Computed values

compound; symmetry; functional; calculated electronic band gap [eV]
perovskite YGaO₃; -; GAM; 4.27
PtNiF₂; R3̄m; r2SCAN+rVV10; 0.00